First-principles data

Within ωB97M-V/SMD//B3LYP-D4, the first transition state in the aqueous oxidation of the Ge-Ge bond of Ge(OGeH3)3-GeH3 (a cluster model of germanium under its native oxide) by H2O2 (3 further explicit waters, etchant at 1 mol/L, multistep oxidation; at this point: Ge-O forms and 2 H transfers) is found to have a Wiberg bond index of the Ge–Ge bond to the leaving group of 0.89, a q_IAO(central Ge) of 1.30 e, an IAO atomic charge on the departing Ge atom of 0.23 e and a Wiberg bond order (WBO) of the forming germanium–oxygen bond of 0.35.
the transition state in the aqueous oxidation of the Ge-Ge bond of GeH(GeH3)(OH)-GeH3 (a cluster model of germanium) by H2O2 with NH3 (3 further explicit waters, etchant at 1 mol/L, its parts already together, one-step oxidation; at this point: 2 Ge-O bonds form, Ge-Ge breaks, O-O breaks and H transfer) was studied in ωB97M-V/SMD//B3LYP-D4, where its Wiberg bond index of the Ge–Ge bond to the leaving group equals 0.64, its q_IAO(central Ge) equals 0.76 e, its IAO atomic charge on the departing Ge atom equals 0.12 e and its Wiberg bond order (WBO) of the forming germanium–oxygen bond equals 0.55.
the second transition state in the aqueous cleavage of the Ge-Ge bond of Ge(GeH3)(OH)2-GeH3 (a cluster model of germanium) by OH⁻ (1 further explicit water, etchant at 1 mol/L, associative path; at this point: Ge-Ge breaks) was studied in ωB97M-V/SMD//B3LYP-D4, where its Wiberg bond index of the Ge–Ge bond to the leaving group equals 0.20, its q_IAO(central Ge) equals 1.28 e and its IAO atomic charge on the departing Ge atom equals -0.36 e.
Within ωB97M-V/SMD//B3LYP-D4, the intermediate in the aqueous oxidation of the Ge-Ge bond of Ge(GeH3)(OH)F-GeH3 (a cluster model of germanium) by HO2⁻ (3 further explicit waters, etchant at 1 mol/L, multistep oxidation; at this point: adduct) is found to have a Wiberg bond index of the Ge–Ge bond to the leaving group of 0.91, a q_IAO(central Ge) of 0.96 e and an IAO atomic charge on the departing Ge atom of 0.23 e.
Within ωB97M-V/SMD//B3LYP-D4, the third transition state in the aqueous cleavage of the Ge-Ge bond of Ge(OH)F2-GeH3 (a cluster model of germanium) by HF2⁻ (3 further explicit waters, etchant at 1 mol/L, associative path; at this point: Ge-Ge breaks and H transfer) is found to have a Wiberg bond index of the Ge–Ge bond to the leaving group of 0.05, a q_IAO(central Ge) of 1.90 e and an IAO atomic charge on the departing Ge atom of -0.39 e.
Within ωB97M-V/SMD//B3LYP-D4, the first transition state in the aqueous cleavage of the Ge-Ge bond of Ge(OH)3-GeH3 (a cluster model of germanium) by OH⁻ with N(CH3)4⁺ (3 further explicit waters, etchant at 1 mol/L, its parts already together, associative path; at this point: Ge-O forms) is found to have a Wiberg bond index of the Ge–Ge bond to the leaving group of 0.90, a q_IAO(central Ge) of 1.33 e, an IAO atomic charge on the departing Ge atom of 0.24 e and a Wiberg bond order (WBO) of the forming germanium–oxygen bond of 0.16.